DFT results

Within PET-OMAD-S (machine-learned potential), an ultrathin sheet of ordered InSiTe₂.₅S₀.₅ (remark: doubtful: the cell and its end members may not have kept one structure) is found to have a mixing energy relative to isostructural InSiTe₃ and InSiS₃ sheets of 9.389 meV/atom.